Calculated properties

| crystal | symmetry | system | functional | remark | result |
|---|---|---|---|---|---|
| monoclinic HfO2 | P21/c | N_O–Sn_Hf pair, charge 0, spin 1/2, on the O site with 3 Hf at a mean 2.08 Å, about C1 symmetry, nucleus: Sn with 5 O at 2.03 to 2.15 Å and 1 N at 2.06 Å, part of the defect, 2.06 Å from the atom with the most spin | HSE06 | this charge is never the stable one; the isotropic part lacks core polarization | isotropic ¹¹⁹Sn hyperfine coupling a 482 MHz; axial ¹¹⁹Sn hyperfine coupling b (A∥ = a + 2b) 10.2 MHz |
| RuSi | Pm-3m | under (001)[100] shear, all other stress components relaxed | r2SCAN | not checked against measurements; in r2SCAN an instability sets in before the peak | engineering shear strain at the peak stress 31.5 % |
| amorphous InGaZnO_x (In/Ga/Zn molar ratio 1/1/2) | - | O atom (bonded to 2 In and 2 Zn; 3.36 Å from the defect) at interstitial H (charge +1; as a hydroxyl; nearest metals Zn at 2.5 Å, Zn at 2.5 Å, In at 2.7 Å, In at 2.7 Å and In at 2.7 Å) | r2SCAN | not checked against measurements; a learned potential made the glass; includes a lasting rearrangement of the glass; without the cell's charged background, about 0.2 eV higher per unit of positive charge; with the core hole its sign may differ | initial-state O 1s binding-energy shift (relative to its element's mean in the defect-free film) -0.13 eV; initial-state O 1s binding-energy shift (relative to the same atom without the defect) 0.03 eV |
| gaseous Si3Cl8 | - | name: octachlorotrisilane | G0W0@ωB97X-D3(BJ)//ωB97X-D3(BJ) | - | binding energy of occupied level 1 (counted from the highest, with levels of like energy grouped) 10.3 eV; binding energy of occupied level 2 (counted from the highest, with levels of like energy grouped) 11.7 eV; binding energy of occupied level 3 (counted from the highest, with levels of like energy grouped) 12.1 eV; binding energy of occupied level 4 (counted from the highest, with levels of like energy grouped) 12.3 eV; binding energy of occupied level 5 (counted from the highest, with levels of like energy grouped) 12.6 eV; binding energy of occupied level 6 (counted from the highest, with levels of like energy grouped) 13.0 eV |
| amorphous Ga-Zn oxide (Ga:Zn = 1:2) | - | O atom (bonded to 1 Ga and 2 Zn; to 4 Zn without the defect; 2.45 Å from the defect) at interstitial H (charge -1; as a hydroxyl; nearest metals Ga at 2.4 Å, Ga at 2.5 Å, Zn at 2.8 Å, Ga at 2.8 Å and Zn at 3.3 Å) | r2SCAN | such values missed their lab check; a learned potential made the glass; it may ionize in a larger cell; metals trap two of the electrons, and in HSE06 such forms are almost never as stable as charge +1; includes a lasting rearrangement of the glass | quadrupole coupling C_Q of ¹⁷O 2.27 MHz; field-gradient asymmetry η 0.64 |
| the reaction Mo(N(CH3)2)4(NH2)* → Mo(N(CH3)2)4* + NH2* on Mo/N-terminated β-Mo2N(001) | - | - | optB88-vdW//rev-vdW-DF2 | the same calculation in rev-vdW-DF2 missed its lab check | activation barrier from the adsorbed reactant 0.92 eV |
| gaseous BiCl2 | - | name: bismuth dichloride | G0W0@ωB97X-D3(BJ)//ωB97X-D3(BJ) | not checked against measurements | binding energy of occupied level 7 (counted from the highest, with levels of like energy grouped) 18.6 eV; binding energy of occupied level 8 (counted from the highest, with levels of like energy grouped) 19.4 eV; binding energy of occupied level 9 (counted from the highest, with levels of like energy grouped) 24.4 eV; binding energy of occupied level 10 (counted from the highest, with levels of like energy grouped) 25.1 eV |
| Si vacancy plus 4 H near the interface of SiO2 on Si0.75Ge0.25(110) pseudomorphic to Si | - | Si0.75Ge0.25 side of interface 1, d = 2.9 Å | r2SCAN | one site in one model; this method missed its lab check | Si-H bond length (charge state 0) 1.474 Å; harmonic Si-H stretch wavenumber (charge state 0) 2271 cm-1; anharmonic Si-H stretch wavenumber (charge state 0) 2204 cm-1; harmonic Si-D stretch wavenumber (charge state 0) 1634 cm-1; anharmonic Si-D stretch wavenumber (charge state 0) 1599 cm-1 |